We ran r²SCAN ΔSCF on r²SCAN+rVV10 geometries on a surface Co atom (bonded to H and 9 Co, and to Si of the adsorbate; 0.1 Å above the adsorbate-free surface's top heavy atom; one of 6 alike) beside intact adsorbed trisilylamine on bare (0001)-oriented cobalt surface (coverage 1.19 × 10¹⁴ cm⁻²) (remark: its lab check passed, but had no case like this; its calibration, in a metal, may not carry over; at best metastable, as a reacted form is lower; about the mean of a spin-split line) and found that its Co 2p3/2 core-level binding energy relative to EF (calibrated against one experimental peak) is 778.45 eV. When a surface Co atom (bonded to 7 Si, and to I and Ti of the adsorbate; 0.4 Å below the adsorbate-free surface's top heavy atom; one of 2 alike) beside reacted TiI4 (split into I3Ti (on Co and Si) and I (on Co and Si)) on bare CoSi2(111), ending in a Si-Co-Si trilayer (coverage 0.91 per nm²) is calculated with r²SCAN ΔSCF on r²SCAN+rVV10 geometries (remark: its lab check passed, but had no case like this; its calibration, in a metal, may not carry over; other products may be lower), the Co 2p3/2 core-level binding energy relative to EF (calibrated against one experimental peak) is 778.43 eV.